First-principles data

| Crystal | Case | Method | Remark | Binding energy (positive if bound) relative to interstitial H 5.2 Å into the β-Ga2O3 (Fermi level at the CBM of β-Ga2O3) [eV] |
|---|---|---|---|---|
| V_O–H pair near the amorphous SiO₂/β-Ga₂O₃(2̄01) heterointerface | at a depth of 1.0 Å inside the β-Ga₂O₃, measured from interface 1 | r²SCAN | one site in one model; the passivant doesn't stay bonded at the defect; its depth differs with its charge; not checked against measurements | 1.16 |